Computed values

ZnAl2Te2Se2 in C2, #5 was studied in r²SCAN+rVV10, where its effective electron mass at 2° to the a direction equals 0.18 m₀, its electron mass parallel to the b-axis equals 0.30 m₀ and its m_e* at 2° from the ab-plane normal equals 0.35 m₀. Within r²SCAN+U, Co2PaUO8 in I-4m2 is found to have a m_e* (∥ ab) of 8.9 m₀ and a c-axis electron effective mass of 1.7 m₀.